When interstitial cobalt in tetragonal perovskite lead titanium oxide is calculated with DD-RSH-CAM (remark: a lower state may be missing; less sure for a partly filled d or f shell; this method missed its lab check), the transition level above valence band (+3/+2) is 0.58 eV, the transition level below conduction band (+3/+2) is 3.30 eV, the transition level above valence band (+2/+1) is 2.79 eV and the transition level below conduction band (+2/+1) is 1.09 eV.

When vanadium on Zr's site in free-standing monolayer 1T-ZrSe2 is calculated with dielectric-dependent range-separated hybrid r²SCAN (remark: a shallow level, mostly set by the cell's size; depends on the cell's size; such values missed their lab check), the transition level above valence band (0/-1) is 0.50 eV, the transition level below conduction band (0/-1) is 1.33 eV and the transition level relative to the vacuum level (0/-1) is -6.00 eV.

When vanadium on S's site in free-standing monolayer 2H-WS2 is calculated with rev-vdW-DF2 (remark: such values missed their lab check), the transition level above valence band (+1/0) is 0.15 eV, the transition level below conduction band (+1/0) is 1.72 eV, the transition level relative to the vacuum level (+1/0) is -5.78 eV, the transition level above valence band (0/-1) is 1.72 eV, the transition level below conduction band (0/-1) is 0.15 eV and the transition level relative to the vacuum level (0/-1) is -4.21 eV.

We ran HSE06 hybrid DFT on interstitial Cl in Zn2SnO4 (P4122) (remark: a lower state may be missing; the host's gap may be too narrow; this method missed its lab check) and found that its transition level above valence band (+1/-1) is 2.81 eV and its transition level below conduction band (+1/-1) is 0.52 eV.

We ran HISS on Pd on Al's site in α-Al2O3 (R-3c) (net spin 0 μB at charge +1 and 1 μB at charge 0) (remark: this method missed its lab check) and found that its transition level above valence band (+1/0) is 3.29 eV and its transition level below conduction band (+1/0) is 6.16 eV.

When F on O's site in monoclinic HfO2 (P21/c) (in its lowest form at each charge) is calculated with DD-r²SCAN (remark: not checked against measurements), the transition level above valence band (0/-1) is 6.21 eV, the pressure coefficient of the transition level's height above the valence band (0/-1) is 18 meV/GPa and the pressure coefficient of the transition level's depth below the conduction band (0/-1) is -10 meV/GPa.

We ran DD-r²SCAN on a selenium-vacancy complex (Se_{Si}–V_{Si}) in elemental silicon (Si) (net magnetization 2 μB (q = 0), 1 μB (q = -1)) (remark: the spin is unsure) and found that its transition level above valence band (0/-1) is 1.06 eV and its transition level below conduction band (0/-1) is 0.09 eV.

We ran DD-r²SCAN on C on Si's site next to O on C's site in 4H-SiC (P63mc) (in its lowest form at each charge) (remark: not checked against measurements) and found that its transition level above valence band (+1/0) is 2.71 eV, its pressure coefficient of the transition level's height above the valence band (+1/0) is 1 meV/GPa and its pressure coefficient of the transition level's depth below the conduction band (+1/0) is 2 meV/GPa.

We ran HSE06 hybrid DFT on interstitial boron in orthorhombic ordered Hf0.5Zr0.5O2 (#65) (remark: a lower state may be missing; an unsure finite-size correction; the carriers may be the host's own; a charge may not be stable; the host's gap may be too narrow; this method missed its lab check) and found that its transition level above valence band (-3/-5) is 5.02 eV and its transition level below conduction band (-3/-5) is 0.30 eV.

When a vacancy of O next to a vacancy of O in cubic Y2O3 (Ia-3) (in its lowest form at each charge) is calculated with DD-r²SCAN (remark: a doubtful electronic state; not checked against measurements), the transition level above valence band (0/-1) is 5.98 eV, the pressure coefficient of the transition level's height above the valence band (0/-1) is 13 meV/GPa and the pressure coefficient of the transition level's depth below the conduction band (0/-1) is 16 meV/GPa.

When C on Ga's site in zinc-blende GaP (F-43m) is calculated with r²SCAN with HSE06 band edges (remark: not converged with the cell's size; a charge may not be stable; this method missed its lab check), the transition level above valence band (-1/-2) is 2.22 eV and the transition level below conduction band (-1/-2) is 0.04 eV.

We ran r²SCAN with HSE06 band edges + a polaron self-interaction correction on interstitial sodium in polar orthorhombic zirconium oxide (remark: the carriers may be the host's own; a lower state may be missing; the host's gap may be too narrow; the carriers probably lie mostly on the host's atoms) and found that its transition level above valence band (+1/0) is 4.85 eV and its transition level below conduction band (+1/0) is 0.65 eV.

We ran dielectric-dependent range-separated hybrid r²SCAN on single S vacancy in a freestanding 1T-ZrS2 monolayer (remark: a shallow level, mostly set by the cell's size; depends on the cell's size; such values missed their lab check) and found that its transition level above valence band (+2/+1) is 1.90 eV, its transition level below conduction band (+2/+1) is 0.96 eV, its transition level relative to the vacuum level (+2/+1) is -5.61 eV, its transition level above valence band (+1/0) is 2.21 eV, its transition level below conduction band (+1/0) is 0.65 eV and its transition level relative to the vacuum level (+1/0) is -5.29 eV.

When Pt-doped 2H-MoS2 monolayer (free-standing) with Pt replacing Mo and a neighbouring adsorbed H atom is calculated with HSE06 hybrid DFT (remark: such values missed their lab check), the transition level above valence band (0/-1) is 1.59 eV, the transition level below conduction band (0/-1) is 0.64 eV and the transition level relative to the vacuum level (0/-1) is -4.79 eV.

When N_O in amorphous In-Zn oxide (In:Zn = 1:5) (threefold O site in the pristine host, with Zn at 1.94 Å and In at 2.09 and 2.25 Å) is calculated with HSE06 hybrid DFT (remark: a learned potential made the glass; not checked against measurements, and a related check on crystals missed; one site in one model; may include the glass's own relaxation), the transition level above valence band (+1/-1) is 1.82 eV.

We ran r²SCAN with HSE06 band edges on interstitial copper in cubic scandium(III) oxide (#206) (remark: a lower state may be missing; less sure for a partly filled d or f shell; the host's gap may be too narrow) and found that its transition level above valence band (+3/+2) is 0.81 eV, its transition level below conduction band (+3/+2) is 4.88 eV, its transition level above valence band (+2/+1) is 1.78 eV and its transition level below conduction band (+2/+1) is 3.91 eV.

We ran r²SCAN with HSE06 band edges on N on O's site in YAG (Y3Al5O12) (Ia-3d) (remark: the host's gap may be too narrow; this method missed its lab check) and found that its transition level above valence band (+1/0) is 1.67 eV, its transition level below conduction band (+1/0) is 4.59 eV, its transition level above valence band (0/-1) is 2.85 eV and its transition level below conduction band (0/-1) is 3.41 eV.

We ran r2SCAN meta-GGA on carbon replacing silicon in α-quartz silicon dioxide (most stable geometry for each charge state) (remark: not checked against measurements) and found that its transition level above valence band (+1/0) is 0.08 eV, its pressure coefficient of the transition level's height above the valence band (+1/0) is -92 meV/GPa and its pressure coefficient of the transition level's depth below the conduction band (+1/0) is 185 meV/GPa.

We ran r²SCAN+rVV10 + SOC on copper ad-atom on a single freestanding sheet of 2H-phase MoTe2 (remark: the same atoms are lower as another defect; such values missed their lab check) and found that its transition level above valence band (+1/0) is 0.59 eV, its transition level below conduction band (+1/0) is 0.45 eV, its transition level relative to the vacuum level (+1/0) is -4.36 eV, its transition level above valence band (0/-1) is 1.23 eV, its transition level below conduction band (0/-1) is -0.19 eV and its transition level relative to the vacuum level (0/-1) is -3.71 eV.

When interstitial Mg in beta-Si3N4 (P63/m) is calculated with r²SCAN with HSE06 band edges (remark: a lower state may be missing; the host's gap may be too narrow), the transition level above valence band (+2/+1) is 4.31 eV, the transition level below conduction band (+2/+1) is 1.46 eV, the transition level above valence band (+1/0) is 4.60 eV and the transition level below conduction band (+1/0) is 1.17 eV.

We ran HSE06 hybrid DFT on O interstitial in amorphous In-Ga-Zn-O (In:Ga:Zn = 10:1:1) (site with a peroxide configuration at q = 0, O–Zn = 2.00 Å and O–In = 2.14 Å on one O, O–In = 2.17 and 2.41 Å on the other) (remark: a learned potential made the glass; not checked against measurements, and a related check on crystals missed; one site in one model) and found that its transition level above valence band (0/-2) is 1.43 eV.

When Zr on W's site beside O on Se's site in free-standing monolayer 2H-WSe2 is calculated with r²SCAN+rVV10 (remark: such values missed their lab check), the transition level above valence band (0/-1) is 0.55 eV, the transition level below conduction band (0/-1) is 1.15 eV, the transition level relative to the vacuum level (0/-1) is -4.79 eV, the transition level above valence band (-1/-2) is 1.54 eV, the transition level below conduction band (-1/-2) is 0.16 eV and the transition level relative to the vacuum level (-1/-2) is -3.80 eV.

We ran r²SCAN with HSE06 band edges on interstitial ruthenium in zinc(II) oxide (ZnO) (remark: a lower state may be missing; less sure for a partly filled d or f shell; an unsure finite-size correction; the host's gap may be too narrow) and found that its transition level above valence band (+3/+2) is 1.05 eV and its transition level below conduction band (+3/+2) is 1.49 eV.

We ran DD-PBE0 on r²SCAN geometries on an interstitial Al in p-OSG (SiCOH), CH3/Si = 2/3 (ensemble mean over amorphous models, lowest-energy site in each) (remark: not checked against measurements; the glass is a bond-switching model) and found that its transition level above valence band (+2/+1) is 3.02 eV and its transition level above valence band (+1/0) is 7.51 eV.